Simulation summary

Task: estimate the SCAN result for a (010)-oriented cotunnite-type CaH2 surface (space group #62) (3.5 Å slab) (remark: doubtful: it includes the strain energy of another functional's geometry).
Answer: surface energy per unit area 0.62 J/m^2